DFT results

Hf$_3$Te$_2$SH$_3$Br$_3$ (Cm); MACE-MPA-0+D3(BJ) (machine-learned potential); bulk modulus 42 GPa